Computed values

Crystal; Space group; Case; Method; Remark; Static εr; expt.
Zn₃BeTe₄; P-43m; -1.5% biaxial strain parallel to (001); BLYP+D3(BJ)-ATM; -; 10.5; -
Pb₂SrRb₂Se₄; C2/m; -; PBEsol; doubtful; 13.1; -
ordered Zn₀.₅Cd₀.₅Br₂; P222₁; -; r²SCAN; -; 5.9; -
Li₃Na₃TePo₂; Imm2; uniaxial [001] strain of +0.75%; r²SCAN; -; 8.7; -
ZnPbO₂; Pnma; external pressure of 8 GPa; r²SCAN; -; 25.9; -
CaK₂Cl₄; C2/m; +1% biaxial strain parallel to (010); r²SCAN; -; 6.2; -
YLaO₃; P2/m; -; r²SCAN; -; 38.1; YLaO3 (Pnma): static permittivity 29 (film, La2O3 and Y2O3 combined 1:1)
CsK2Rb2F5; C2/m; -; PBEsol; -; 7.8; -